{"formula": "the reaction MoO(OH)* + H* → MoO* + H2O* on Si-terminated Mo3Si(110)", "xc": "optB88-vdW//rev-vdW-DF2", "remark": "the same calculation in rev-vdW-DF2 missed its lab check; the saddle is only one stage's, and another may be higher; DFT didn't follow the whole path", "activation energy relative to the separately adsorbed reactants [eV]": 1.10}